First-principles data

When cubic ordered Hf3Sn0.5Si0.5 (No. 200) (constrained to the Hf6WSi lattice) is calculated with r2SCAN, the density of states within about 0.2 eV of the Fermi energy is 1.083 states/eV per atom, the G_H is 55.87 GPa, the E_VRH is 147.2 GPa, the second-order elastic constant C11 is 261.9 GPa, the second-order elastic constant C12 is 70.41 GPa and the second-order elastic constant C44 is 38.35 GPa.

When monoclinic Cd1 Cu2 In2 Se5 (No. 8) ((001) biaxial strain, ε = -0.8%) is calculated with SevenNet-l3i5 (machine-learned potential), the mean atomic volume is 26.1 Å3/atom.

We ran SG4 on orthorhombic C6 Hf1 Ta6 V2 (No. 71) ((010) biaxial strain, ε = -3.6%) (remark: doubtful: the average over energy may be far from the value at the Fermi level itself, and can even change the other way) and found that its density of states within about 0.4 eV of the Fermi energy is 0.440 states/eV per atom.

We ran HSE06 on orthorhombic La3 Nb1 O7 (No. 63) (+2.4% uniaxial strain parallel to [010]) and found that its theoretical energy gap is 4.52 eV. In the lab, unstrained La3 Nb1 O7 (phase not stated) shows a band gap of 3.9 eV (powder).

We ran rVV10 on triclinic C6H6Br2As2O (No. 2) (remark: doubtful) and found that its unit-cell edge length a is 7.313 angstrom.

We ran mBEEF on SrLiTeF (P4/nmm) and found that its theoretical energy gap is 3.39 eV.

When triclinic Ag2 Al1 Ga1 S1 Te3 (No. 1) is calculated with PBEsol, the theoretical E_g^dir is 0.736 eV.

We ran r2SCAN+rVV10 on orthorhombic C1 Se2 (No. 64) (external pressure of 3 GPa) and found that its mean atomic volume is 23.1 Å3/atom.